Relaxed structures from a DFT study of an N vacancy near the interface of SiO2 on the polar faces of GaN

They can include metastable forms and reference structures, such as a clean host or a free molecule. Learned potentials proposed many of the starting structures, and made any amorphous part.

A periodic cell (Ga79H6N74O73Si33, net moment 1 μB), relaxed in HSE06:
265
Lattice="11.4786 0 0 -0.4415 11.4701 0 0.483 -0.349 25.1699" pbc="T T T"
N 2.271 8.875 0.414
N 8.444 7.23 0.516
N 4.586 11.161 0.581
N 9.37 4.208 0.714
N 3.215 5.767 0.726
N 0.104 6.508 0.726
N 5.394 8.046 0.681
N 1.878 0.485 0.85
N 6.234 4.913 0.758
N 10.689 9.589 0.838
N 10.3 1.21 0.923
N 7.184 1.955 0.91
N 1.003 3.496 0.867
N 7.705 10.376 0.853
N 4.097 2.756 0.973
Ga 4.039 9.396 1.157
Ga 3.707 0.916 1.347
Ga 8.002 5.458 1.272
Ga 1.867 7.09 1.265
Ga 10.237 7.76 1.264
Ga 7.176 8.571 1.328
Ga 1.01 10.116 1.316
Ga 6.745 0.139 1.386
Ga 8.965 2.457 1.448
Ga 11.113 4.765 1.371
Ga 4.988 6.244 1.378
Ga 0.552 1.728 1.507
Ga 5.867 3.216 1.535
Ga 2.756 4.032 1.452
Ga 9.434 10.911 1.511
N 4.015 9.396 3.124
N 1.886 7.066 3.249
N 6.74 0.139 3.346
N 3.662 0.928 3.328
N 11.137 4.742 3.328
N 8.05 5.513 3.261
N 4.984 6.311 3.328
N 10.229 7.791 3.253
N 7.151 8.549 3.288
N 0.991 10.095 3.277
N 0.569 1.7 3.428
N 8.941 2.455 3.398
N 5.86 3.221 3.448
N 2.764 4.017 3.387
N 9.387 10.857 3.435
Ga 0.109 6.541 3.906
Ga 8.48 7.278 3.94
Ga 5.32 8.156 3.898
Ga 2.324 8.841 3.906
Ga 10.721 9.555 3.95
Ga 4.524 11.107 3.936
Ga 1.9 0.396 3.959
Ga 10.274 1.182 4.03
Ga 7.179 1.919 4.011
Ga 4.075 2.707 4.006
Ga 0.996 3.497 4.002
Ga 9.367 4.257 3.968
Ga 6.305 5.033 3.985
Ga 3.223 5.811 3.967
Ga 7.604 10.315 3.988
N 1.895 0.383 5.912
N 7.176 1.906 5.947
N 1.016 3.473 5.933
N 9.38 4.239 5.919
N 6.317 5.006 5.932
N 3.299 5.807 5.917
N 0.138 6.523 5.879
N 8.503 7.266 5.903
N 2.358 8.826 5.87
N 10.748 9.553 5.902
N 7.595 10.251 5.947
N 4.548 11.085 5.903
N 10.278 1.147 5.976
N 4.082 2.695 5.956
Ga 4.179 9.25 6.446
Ga 3.651 0.886 6.549
Ga 8.941 2.445 6.539
Ga 11.156 4.732 6.532
Ga 1.924 7.041 6.502
Ga 10.274 7.788 6.538
Ga 9.396 10.792 6.547
Ga 6.755 0.111 6.563
Ga 0.596 1.673 6.559
Ga 5.862 3.214 6.557
Ga 2.777 4.016 6.559
Ga 8.066 5.499 6.601
Ga 5.077 6.325 6.643
Ga 7.135 8.452 6.636
Ga 1.023 10.082 6.565
N 1.937 7.03 8.428
N 6.776 0.123 8.518
N 3.654 0.885 8.498
N 0.615 1.658 8.515
N 8.928 2.441 8.466
N 5.855 3.217 8.503
N 2.728 4 8.497
N 11.149 4.705 8.474
N 10.271 7.784 8.492
N 4.16 9.28 8.474
N 1.028 10.078 8.538
N 9.443 10.796 8.494
N 8.042 5.495 8.565
N 4.997 6.246 8.596
N 7.219 8.544 8.593
Ga 10.278 1.159 9.006
Ga 0.169 6.51 8.998
Ga 7.171 1.932 9.126
Ga 4.061 2.714 9.057
Ga 9.383 4.206 9.13
Ga 2.362 8.785 9.104
Ga 4.556 11.1 9.089
Ga 1.916 0.382 9.213
Ga 0.985 3.448 9.178
Ga 3.215 5.756 9.19
Ga 8.53 7.263 9.22
Ga 5.472 8.011 9.221
Ga 10.76 9.529 9.201
Ga 7.687 10.335 9.177
Ga 6.281 4.961 9.264
N 10.244 1.169 10.883
N 3.997 2.745 10.941
N 0.229 6.507 10.864
N 7.133 1.941 11.073
N 9.365 4.192 11.067
N 3.229 5.75 11.113
N 2.391 8.791 11.057
N 7.755 10.359 11.122
N 4.543 11.132 11.08
N 0.905 3.416 11.199
N 8.522 7.254 11.194
N 5.49 8.041 11.239
N 10.804 9.473 11.241
N 1.937 0.393 11.267
N 6.228 4.938 11.272
Ga 4.137 9.33 11.472
Ga 11.113 4.829 11.6
Ga 6.805 0.145 11.689
Ga 3.756 1.029 11.707
Ga 0.445 1.562 11.685
Ga 8.931 2.399 11.653
Ga 5.728 3.101 11.728
Ga 10.362 7.583 11.671
Ga 9.552 10.896 11.674
Ga 2.721 3.979 11.787
Ga 8.032 5.432 11.783
Ga 1.901 6.996 11.77
Ga 7.28 8.61 11.888
Ga 1.112 10.019 11.897
Ga 4.918 6.253 11.965
O 10.643 6.025 13.058
O 10.964 0.32 13.174
O 4.89 2.045 13.202
H 2.723 3.895 13.315
H 1.674 6.97 13.283
O 6.633 -0.18 13.427
O 8.957 1.988 13.416
O 8.205 5.283 13.569
O 1.512 9.759 13.639
O 7.406 8.939 13.679
O 4.789 6.374 13.788
Si 9.831 0.922 14.24
Si 9.623 5.564 14.25
Si 7.071 10.357 14.391
O 8.494 11.124 14.726
Si 4.963 2.413 14.807
O 6.064 3.62 14.887
O 3.152 8.057 14.935
Si 2.387 9.479 14.946
O 10.163 4.242 14.977
O 3.552 10.617 14.981
Si 3.925 6.652 15.123
O 3.515 2.901 15.33
O 2.812 5.465 15.305
O 9.626 6.812 15.281
O 10.587 1.666 15.457
O 5.426 1.185 15.734
O 0.99 3.471 15.693
O 6.111 10.241 15.704
Si 10.901 3.184 15.94
Si 2.496 4.007 15.926
O 7.373 5.822 16.037
Si 4.745 11.069 15.983
Si 6.783 4.296 16.174
O 1.505 9.561 16.283
Si 8.521 6.923 16.442
O 4.782 6.748 16.537
O 7.912 3.282 16.712
O 8.185 8.497 16.666
O 10.483 9.857 16.858
O 5.634 4.42 17.313
O 10.356 3.319 17.476
O 2.635 4.114 17.507
Si 0.48 9.584 17.5
Si 9.009 9.631 17.495
O 4.253 10.799 17.497
O 8.097 10.952 17.69
Si 5.275 5.911 17.858
O 9.117 6.446 17.866
Si 8.827 3.184 18.053
O 0.524 8.165 18.301
O 0.896 10.793 18.513
O 6.606 6.406 18.688
O 8.573 1.801 18.828
Si 2.747 4.858 18.914
O 4.069 5.801 18.922
Si 4.881 -0.188 19.03
Si 8.007 0.302 18.999
O 9.368 9.182 19.013
O 8.369 4.344 19.098
Si 8.14 5.95 19.062
O 6.421 0.265 19.166
O 1.459 5.796 19.192
O 3.992 1.146 19.285
Si 0.988 7.291 19.588
O 2.889 3.643 19.947
Si 1.188 -0.148 20.043
O 4.024 10.037 20.008
O 2.268 8.031 20.235
O 1.643 1.387 20.273
Si 3.12 2.09 20.282
O 8.15 11.067 20.342
Si 9.431 10.094 20.357
O 8.604 6.61 20.452
O 10.691 11.093 20.469
O 11.23 7.125 20.643
Si 2.862 9.364 20.932
O 1.67 10.447 21.028
Si 9.769 7.357 21.293
O 9.484 8.943 21.473
O 3.947 2.2 21.662
O 5.344 0.067 22.338
O 3.22 8.932 22.462
Si 4.819 1.499 22.806
O 9.646 6.763 22.821
O 5.719 8.982 23.411
O 4.913 4.497 23.515
O 1.093 7.668 23.507
O 9.775 2.25 23.635
O 6.028 2.265 23.574
O 11.05 4.612 23.557
O 2.323 5.072 23.577
O 8.355 4.431 23.654
O 6.969 6.584 23.654
O 7.795 -0.231 23.811
O 1.107 1.212 23.753
O 4.275 6.931 23.804
Si 2.26 8.721 23.771
O 8.314 8.652 23.835
Ga 5.608 10.727 23.771
O 9.908 10.665 23.849
O 3.684 1.06 23.949
Ga 0.754 5.919 23.934
Si 8.521 7.066 23.942
O 1.634 10.228 23.863
Ga 6.593 4.025 23.973
Ga 10.844 0.909 24.117
Si 9.784 3.787 24.061
Si 3.773 5.409 24.099
Si 5.732 7.58 24.083
Si 2.302 0.301 24.262
Si 8.442 10.181 24.256
H 1.5 3.092 25.015
H 11.107 9.364 24.994
H 7.639 1.575 25.055
H 4.658 2.432 25.129

A periodic cell (Ga79H6N74O73Si33, charge -1), relaxed in HSE06:
265
Lattice="11.4786 0 0 -0.4415 11.4701 0 0.483 -0.349 25.1699" pbc="T T T"
N 2.246 8.886 0.395
N 8.429 7.243 0.523
N 4.577 11.184 0.561
N 9.363 4.218 0.715
N 3.212 5.785 0.731
N 0.092 6.519 0.727
N 5.38 8.066 0.675
N 1.865 0.498 0.841
N 6.221 4.931 0.765
N 10.671 9.6 0.837
N 10.289 1.217 0.928
N 7.175 1.967 0.909
N 0.998 3.509 0.873
N 7.69 10.38 0.851
N 4.086 2.775 0.968
Ga 4.017 9.419 1.141
Ga 3.696 0.933 1.342
Ga 7.993 5.469 1.285
Ga 1.858 7.101 1.271
Ga 10.224 7.771 1.275
Ga 0.992 10.128 1.315
Ga 6.733 0.149 1.389
Ga 11.105 4.776 1.381
Ga 4.982 6.274 1.408
Ga 7.149 8.579 1.361
Ga 0.542 1.74 1.514
Ga 8.955 2.467 1.457
Ga 5.857 3.23 1.54
Ga 2.751 4.052 1.466
Ga 9.415 10.918 1.524
N 3.964 9.441 3.069
N 1.881 7.074 3.246
N 6.731 0.143 3.341
N 3.643 0.956 3.316
N 11.133 4.75 3.331
N 8.049 5.514 3.264
N 4.989 6.346 3.348
N 10.221 7.796 3.254
N 7.118 8.545 3.31
N 0.96 10.114 3.268
N 0.557 1.713 3.431
N 8.934 2.459 3.401
N 5.855 3.229 3.447
N 2.762 4.04 3.396
N 9.363 10.86 3.443
Ga 0.109 6.549 3.915
Ga 2.301 8.86 3.89
Ga 4.503 11.128 3.919
Ga 1.89 0.408 3.957
Ga 10.263 1.181 4.038
Ga 7.171 1.919 4.017
Ga 4.071 2.723 4.013
Ga 0.997 3.509 4.01
Ga 9.364 4.26 3.977
Ga 6.3 5.045 4
Ga 3.24 5.837 3.991
Ga 8.467 7.283 3.955
Ga 5.245 8.226 4.001
Ga 10.702 9.561 3.956
Ga 7.578 10.299 4.013
N 1.887 0.392 5.907
N 1.036 3.478 5.94
N 9.405 4.215 5.924
N 6.356 4.95 5.935
N 3.36 5.837 5.936
N 0.168 6.515 5.883
N 8.561 7.231 5.904
N 2.309 8.843 5.851
N 10.734 9.552 5.904
N 4.529 11.136 5.884
N 10.276 1.128 5.982
N 7.186 1.878 5.95
N 4.085 2.707 5.959
N 7.567 10.189 5.967
Ga 4.197 9.237 6.252
Ga 3.645 0.901 6.542
Ga 8.944 2.429 6.541
Ga 11.174 4.731 6.533
Ga 1.958 7.048 6.496
Ga 10.295 7.777 6.537
Ga 9.364 10.764 6.549
Ga 6.749 0.079 6.554
Ga 0.594 1.676 6.555
Ga 5.874 3.193 6.557
Ga 2.807 4.048 6.559
Ga 8.09 5.478 6.598
Ga 1.01 10.088 6.555
Ga 5.222 6.38 6.668
Ga 7.087 8.31 6.662
N 1.953 7.019 8.427
N 4.185 9.256 8.408
N 6.788 0.108 8.516
N 3.66 0.878 8.496
N 0.62 1.652 8.514
N 8.938 2.429 8.471
N 5.869 3.199 8.509
N 2.741 3.992 8.5
N 11.161 4.698 8.479
N 10.289 7.772 8.497
N 1.037 10.072 8.53
N 9.451 10.787 8.499
N 8.059 5.48 8.573
N 5.013 6.216 8.633
N 7.25 8.531 8.632
Ga 10.285 1.146 9.003
Ga 0.189 6.504 8.995
Ga 4.564 11.066 9.044
Ga 7.178 1.911 9.123
Ga 4.073 2.705 9.052
Ga 9.396 4.194 9.131
Ga 2.396 8.782 9.061
Ga 1.923 0.372 9.193
Ga 1 3.443 9.167
Ga 3.236 5.748 9.188
Ga 8.548 7.249 9.228
Ga 5.487 7.997 9.198
Ga 10.772 9.52 9.191
Ga 7.697 10.316 9.175
Ga 6.297 4.944 9.271
N 10.257 1.157 10.886
N 4.01 2.734 10.941
N 0.241 6.494 10.866
N 2.405 8.783 11.03
N 7.145 1.925 11.075
N 9.38 4.177 11.074
N 3.238 5.736 11.12
N 7.768 10.35 11.131
N 4.554 11.116 11.057
N 0.92 3.406 11.194
N 8.541 7.237 11.212
N 5.502 8.029 11.243
N 10.817 9.462 11.237
N 1.945 0.38 11.257
N 6.244 4.92 11.288
Ga 4.151 9.314 11.448
Ga 11.127 4.816 11.597
Ga 6.81 0.128 11.679
Ga 3.764 1.007 11.669
Ga 0.462 1.556 11.661
Ga 8.941 2.384 11.652
Ga 5.742 3.086 11.728
Ga 10.378 7.577 11.662
Ga 9.564 10.882 11.674
Ga 2.734 3.967 11.786
Ga 8.047 5.416 11.791
Ga 1.916 6.993 11.756
Ga 7.291 8.598 11.883
Ga 1.129 10.003 11.875
Ga 4.931 6.244 11.957
O 10.674 5.996 13.072
O 10.955 0.288 13.185
O 4.91 2.043 13.206
H 2.722 3.87 13.315
H 1.69 6.993 13.272
O 8.967 1.983 13.422
O 6.186 11.276 13.422
O 8.226 5.265 13.58
O 1.527 9.748 13.624
O 7.412 8.93 13.681
O 4.795 6.364 13.79
Si 9.831 0.906 14.241
Si 9.645 5.548 14.254
Si 7.067 10.347 14.387
O 8.48 11.123 14.745
Si 4.977 2.406 14.804
O 6.077 3.614 14.897
O 3.161 8.053 14.95
Si 2.389 9.471 14.937
O 10.172 4.234 15.006
O 3.544 10.618 14.991
Si 3.93 6.643 15.119
O 3.531 2.896 15.337
O 2.811 5.459 15.301
O 9.638 6.802 15.283
O 10.592 1.649 15.462
O 5.434 1.178 15.738
O 1.001 3.448 15.701
O 6.105 10.226 15.702
Si 10.911 3.162 15.948
Si 2.504 3.999 15.92
O 7.378 5.817 16.045
Si 4.745 11.062 15.982
Si 6.795 4.289 16.181
O 1.493 9.548 16.269
Si 8.53 6.916 16.439
O 4.785 6.732 16.539
O 7.926 3.278 16.721
O 8.185 8.49 16.662
O 10.476 9.859 16.859
O 5.648 4.41 17.325
O 10.371 3.295 17.489
O 2.644 4.118 17.502
Si 0.476 9.584 17.492
Si 9.001 9.628 17.491
O 4.257 10.795 17.501
O 8.086 10.947 17.693
Si 5.282 5.902 17.86
O 9.124 6.444 17.867
Si 8.839 3.176 18.061
O 0.517 8.171 18.305
O 0.9 10.799 18.495
O 6.613 6.4 18.693
O 8.574 1.795 18.838
Si 2.75 4.86 18.91
O 4.077 5.796 18.926
Si 4.877 -0.188 19.032
Si 8.003 0.297 19.004
O 9.356 9.175 19.009
O 8.386 4.341 19.102
Si 8.149 5.948 19.065
O 6.416 0.267 19.172
O 1.462 5.8 19.181
O 3.987 1.146 19.279
Si 0.987 7.292 19.588
O 2.88 3.643 19.941
Si 1.184 -0.146 20.026
O 4.018 10.038 20.01
O 2.269 8.03 20.23
O 1.64 1.388 20.262
Si 3.117 2.091 20.278
O 8.143 11.057 20.345
Si 9.429 10.089 20.351
O 10.684 11.097 20.441
O 8.609 6.61 20.454
O 11.23 7.115 20.643
Si 2.854 9.364 20.934
O 1.657 10.443 21.012
Si 9.773 7.353 21.303
O 9.501 8.943 21.468
O 3.944 2.206 21.654
O 5.337 0.077 22.335
O 3.203 8.937 22.463
Si 4.812 1.509 22.808
O 9.637 6.767 22.828
O 5.713 8.992 23.398
O 4.901 4.504 23.517
O 1.071 7.678 23.49
O 6.021 2.278 23.567
O 9.771 2.261 23.632
O 11.041 4.622 23.555
O 2.317 5.091 23.583
O 1.092 1.225 23.746
O 8.345 4.434 23.653
O 6.963 6.596 23.653
O 7.792 -0.224 23.798
O 4.273 6.94 23.796
Si 2.235 8.732 23.772
O 8.314 8.664 23.821
O 1.617 10.245 23.844
Ga 5.603 10.738 23.771
O 9.899 10.676 23.846
O 3.668 1.075 23.938
Ga 0.743 5.93 23.944
Ga 6.582 4.042 23.989
Si 8.513 7.08 23.954
Ga 10.832 0.919 24.129
Si 9.775 3.797 24.066
Si 3.768 5.423 24.109
Si 5.726 7.594 24.084
Si 2.287 0.314 24.257
Si 8.434 10.189 24.259
H 1.498 3.106 25.022
H 11.082 9.377 24.995
H 7.633 1.587 25.055
H 4.645 2.459 25.125

A periodic cell (Ga79H6N74O73Si33, charge -2, net moment 1 μB), relaxed in HSE06:
265
Lattice="11.4786 0 0 -0.4415 11.4701 0 0.483 -0.349 25.1699" pbc="T T T"
N 2.258 8.906 0.386
N 8.442 7.264 0.522
N 4.595 11.208 0.552
N 9.379 4.237 0.706
N 3.229 5.807 0.724
N 0.106 6.537 0.725
N 5.395 8.091 0.669
N 1.882 0.518 0.835
N 6.239 4.952 0.754
N 10.688 9.622 0.831
N 7.707 10.404 0.844
N 10.307 1.237 0.918
N 7.195 1.987 0.898
N 1.017 3.53 0.866
N 4.108 2.796 0.959
Ga 4.032 9.444 1.138
Ga 3.715 0.955 1.341
Ga 8.011 5.488 1.286
Ga 1.874 7.122 1.269
Ga 10.242 7.794 1.276
Ga 1.009 10.149 1.318
Ga 6.751 0.172 1.389
Ga 11.121 4.794 1.382
Ga 5.002 6.296 1.403
Ga 7.164 8.603 1.365
Ga 0.56 1.762 1.51
Ga 8.974 2.486 1.454
Ga 5.879 3.251 1.536
Ga 2.771 4.072 1.462
Ga 9.433 10.939 1.523
N 3.987 9.466 3.062
N 1.906 7.1 3.236
N 10.245 7.822 3.249
N 6.758 0.167 3.337
N 3.67 0.979 3.306
N 11.157 4.772 3.326
N 8.076 5.536 3.259
N 5.018 6.368 3.338
N 7.144 8.569 3.309
N 0.983 10.138 3.263
N 0.581 1.737 3.421
N 8.962 2.482 3.392
N 5.887 3.251 3.439
N 2.79 4.064 3.387
N 9.388 10.885 3.436
Ga 0.134 6.574 3.913
Ga 2.327 8.886 3.889
Ga 4.53 11.151 3.919
Ga 1.915 0.434 3.956
Ga 10.29 1.205 4.042
Ga 7.203 1.943 4.023
Ga 4.102 2.746 4.007
Ga 1.024 3.532 4.01
Ga 9.389 4.279 3.983
Ga 6.328 5.068 4.001
Ga 3.267 5.864 3.984
Ga 8.494 7.305 3.958
Ga 5.269 8.251 4.011
Ga 10.726 9.588 3.962
Ga 7.606 10.323 4.019
N 2.339 8.872 5.841
N 1.92 0.421 5.895
N 4.128 2.733 5.943
N 1.071 3.505 5.931
N 9.437 4.231 5.924
N 6.394 4.975 5.931
N 3.395 5.871 5.921
N 0.2 6.544 5.87
N 8.597 7.251 5.9
N 10.763 9.583 5.903
N 4.564 11.164 5.875
N 10.312 1.155 5.973
N 7.232 1.904 5.951
N 7.606 10.217 5.966
Ga 4.224 9.268 6.265
Ga 3.676 0.929 6.539
Ga 2.85 4.077 6.541
Ga 11.206 4.76 6.53
Ga 1.99 7.077 6.493
Ga 10.33 7.805 6.54
Ga 6.786 0.106 6.559
Ga 0.626 1.701 6.567
Ga 8.991 2.444 6.572
Ga 5.917 3.216 6.562
Ga 8.129 5.498 6.609
Ga 1.043 10.119 6.559
Ga 9.402 10.802 6.572
Ga 5.263 6.41 6.662
Ga 7.129 8.339 6.665
N 1.988 7.052 8.419
N 4.226 9.282 8.389
N 6.829 0.135 8.507
N 3.697 0.91 8.476
N 0.664 1.688 8.508
N 9 2.437 8.502
N 5.926 3.221 8.508
N 2.805 4.029 8.463
N 11.193 4.738 8.46
N 10.324 7.801 8.489
N 1.077 10.105 8.518
N 9.491 10.832 8.514
N 8.106 5.498 8.581
N 5.064 6.248 8.617
N 7.292 8.556 8.626
Ga 4.119 2.732 9.039
Ga 0.223 6.535 9.001
Ga 4.599 11.101 9.036
Ga 10.364 1.174 9.107
Ga 7.232 1.929 9.145
Ga 1.057 3.491 9.139
Ga 2.432 8.817 9.061
Ga 1.959 0.411 9.22
Ga 9.447 4.207 9.154
Ga 3.282 5.781 9.167
Ga 8.588 7.274 9.233
Ga 5.528 8.027 9.202
Ga 10.811 9.554 9.19
Ga 7.735 10.344 9.187
Ga 6.338 4.969 9.275
N 4.067 2.764 10.921
N 0.271 6.542 10.873
N 10.387 1.172 10.999
N 2.452 8.815 11.026
N 4.597 11.15 11.017
N 7.203 1.936 11.094
N 1.02 3.533 11.081
N 9.433 4.176 11.096
N 3.298 5.791 11.086
N 7.79 10.365 11.126
N 2.002 0.403 11.234
N 8.579 7.258 11.22
N 5.54 8.057 11.244
N 10.854 9.486 11.188
N 6.285 4.946 11.29
Ga 4.197 9.36 11.444
Ga 11.191 4.842 11.598
Ga 10.415 7.632 11.639
Ga 6.841 0.138 11.697
Ga 3.797 1.034 11.659
Ga 9.024 2.364 11.712
Ga 5.79 3.099 11.713
Ga 2.789 4.021 11.741
Ga 1.963 7.026 11.741
Ga 9.586 10.879 11.723
Ga 8.098 5.425 11.786
Ga 1.148 10.047 11.843
Ga 0.604 1.732 11.87
Ga 7.323 8.625 11.897
Ga 4.965 6.275 11.957
O 10.728 5.954 13.102
O 4.913 2.005 13.18
H 2.825 3.95 13.272
H 1.764 6.949 13.257
O 8.867 1.837 13.445
O 6.043 11.115 13.384
O 10.141 11.255 13.425
O 8.246 5.257 13.576
O 1.447 9.636 13.59
O 7.427 8.91 13.71
O 4.758 6.378 13.796
Si 9.646 0.738 14.335
Si 9.674 5.496 14.252
Si 6.92 10.27 14.435
Si 4.944 2.35 14.779
O 6.048 3.555 14.894
Si 2.279 9.418 14.926
O 10.137 4.152 14.997
O 3.102 8.026 15.014
O 3.366 10.625 15.006
O 8.137 11.184 15.026
Si 3.88 6.613 15.125
O 3.499 2.848 15.31
O 2.772 5.41 15.301
O 9.643 6.727 15.315
O 10.515 1.545 15.463
O 5.382 1.104 15.706
O 0.962 3.363 15.708
O 5.874 10.052 15.676
Si 10.866 3.055 15.919
Si 2.461 3.937 15.899
O 7.349 5.749 16.046
Si 4.605 11.006 15.97
Si 6.762 4.224 16.179
O 1.356 9.489 16.243
Si 8.502 6.847 16.434
O 4.742 6.67 16.55
O 7.883 3.207 16.726
O 8.12 8.414 16.651
O 10.365 9.857 16.887
O 5.614 4.345 17.323
O 10.334 3.207 17.474
O 2.619 4.051 17.486
Si 0.375 9.571 17.485
Si 8.887 9.576 17.489
O 4.149 10.788 17.508
O 7.927 10.853 17.727
Si 5.242 5.833 17.861
O 9.083 6.393 17.876
Si 8.808 3.101 18.053
O 0.435 8.173 18.326
O 0.832 10.792 18.473
O 6.573 6.321 18.708
O 8.529 1.724 18.84
Si 2.689 4.813 18.883
O 4.036 5.718 18.931
Si 4.786 -0.19 19.029
Si 7.907 0.247 19.024
O 9.248 9.114 19.008
O 8.366 4.274 19.098
O 1.411 5.781 19.112
Si 8.115 5.879 19.067
O 6.32 0.269 19.198
O 3.896 1.144 19.27
Si 0.94 7.26 19.565
O 2.751 3.613 19.946
Si 1.102 -0.191 20.016
O 3.93 10.039 20.011
O 2.239 7.971 20.212
O 1.577 1.329 20.312
Si 3.036 2.07 20.289
Si 9.345 10.041 20.336
O 8.05 10.999 20.363
O 10.591 11.066 20.397
O 8.582 6.54 20.461
O 11.203 7.064 20.641
Si 2.783 9.323 20.916
O 1.54 10.35 20.991
Si 9.742 7.31 21.291
O 9.464 8.899 21.452
O 3.91 2.205 21.638
O 5.334 0.093 22.327
O 3.175 8.92 22.44
Si 4.806 1.527 22.788
O 9.629 6.758 22.831
O 5.713 9.014 23.389
O 6.022 2.302 23.531
O 4.907 4.524 23.509
O 11.053 4.636 23.545
O 1.052 7.705 23.503
O 9.789 2.276 23.622
O 8.352 4.436 23.643
O 2.327 5.123 23.575
O 1.106 1.243 23.738
O 6.971 6.616 23.652
O 7.805 -0.207 23.785
O 4.287 6.961 23.79
Si 2.231 8.747 23.77
O 8.323 8.682 23.819
O 1.639 10.27 23.832
O 9.911 10.693 23.832
Ga 5.614 10.762 23.763
O 3.678 1.103 23.935
Ga 0.747 5.949 23.945
Ga 6.588 4.058 23.98
Si 8.519 7.1 23.959
Ga 10.847 0.934 24.124
Si 9.787 3.812 24.06
Si 3.78 5.447 24.105
Si 5.737 7.619 24.081
Si 2.301 0.336 24.256
Si 8.447 10.209 24.254
H 7.657 1.606 25.044
H 1.515 3.129 25.015
H 11.099 9.395 24.988
H 4.665 2.478 25.116
